Q: What does r²SCAN give for Si(As) in ordered AlP0.75As0.25 [P3m1] (sublattice concentration 1/4)?
A: The substitution energy is 2.38 eV.

Task: estimate the r²SCAN result for Si(Ga) (10-fold site) in Ga5Mg6N [R-3c] (sublattice concentration 1/10).
Answer: substitution energy 0.70 eV